First-principles data

Compound, Space group, Method, Remark, Mixing energy relative to NaLiS2 and NaLiSe2 in the P3m1 structure [meV atom⁻¹]
ordered Na0.5Li0.5Se0.5S0.5, No. 156, PET-OMat-S (machine-learned potential), doubtful: the cell and its end members may not have kept one structure, 12.81